Simulation summary

Formula & Symmetry & System & Method & Work function [eV] \\
\hline
ScBC & Cmcm & (101) surface & r2SCAN & 3.5 \\
Nb3W & Fm-3m & (331) surface & r2SCAN & 4.2 \\
Zr2PbC & P63/mmc & (10-12) surface & r2SCAN & 3.3 \\
Tc3Co4Ge & I4/mmm & (114) surface & r2SCAN & 4.8 \\
Fe8Co2Ga (1 1 0) surface & C2/m & - & r2SCAN & 3.8 \\
Zr4Ir (3 1 0) surface & I4/m & - & r2SCAN & 4.1 \\
Mn3Pd7 (2 0 -1) surface & C2/m & - & r2SCAN & 4.6 \\
PrPdSb (10-12) surface & P63/mmc & - & r2SCAN & 3.4 \\
Fe2Ni9Sb (0 0 1) surface & P4/mmm & - & r2SCAN & 4.5 \\
SrCu3As2 & C2/m & (201) surface & r2SCAN & 3.8 \\
Sr2CaSn5 & Cmcm & (110) surface & r2SCAN & 3.2 \\
HfCoAl2 (0 4 1) surface & Cmcm & spin polarization neglected & r2SCAN & 4.0 \\
eta2-CuAl (0 1 0) surface & - & - & r2SCAN & 4.7 \\
Nb2PdS6 (2 0 -1) surface & C2/m & - & r²SCAN+rVV10 & 5.8 \\
Y2Se (0001) surface & R-3m & - & r2SCAN & 3.3 \\
Hf5CuSb3 (21-30) surface & P63/mcm & - & r2SCAN & 4.1 \\
Mg3Rh4Sb (11-20) surface & R-3m & - & r2SCAN & 4.3 \\
CaCu3S3 (11-23) surface & R-3 & - & r2SCAN & 4.8 \\
HfZr2Co9 & R-3m & (01-12) surface & r2SCAN & 4.0 \\
Fe8Co2Si (1 1 3) surface & C2/m & - & r2SCAN & 4.8 \\
hexagonal Mn3Ge & P63/mmc & (10-10) surface & r2SCAN & 4.2 \\
HfPtSi (1 0 1) surface & Pnma & - & r2SCAN & 4.0 \\
Ba2W2N5 (1 1 0) surface & C2/m & - & r²SCAN+rVV10 & 1.4 \\
Y5BSe4 & I4/m & (110) surface & r2SCAN & 2.7 \\